r2SCAN+U run on BaMoO2 in P4/mmm finished: formation energy = -2.2 eV per atom
r²SCAN run on orthorhombic Ti3SbN in No. 63 finished: density = 6.25 g/cm³, cohesive energy = 5.39 eV/atom, states at Fermi level = 0.76 per eV per atom
r²SCAN run on CdZnNI in Pnma finished: formation energy = -0.3 eV per atom
r2SCAN linear response run on rhombohedral CuCr3O6 in No. 146, transition: Curie finished: Curie-Weiss temperature by linear response = -175 K, magnon bandwidth by linear response = 447 meV
r2SCAN+rVV10 run on orthorhombic Sr(OH)2·H2O in No. 26 finished: calculated least direct gap = 5.04 eV
r2SCAN+rVV10 run on tetragonal NaBe4P3 in No. 123 finished: magnetic moment = 0.0 μB per atom
r2SCAN+rVV10 run on Ni2MnSe3 in P63/mmc finished: volume = 17 Å³ per atom
r2SCAN+rVV10 run on rhombohedral FeCoPt2 in No. 166 finished: density = 15.51 g/cm³, energy above competing phases = 175 meV/atom, cohesive energy = 5.65 eV/atom, states at Fermi level = 0.87 per eV per atom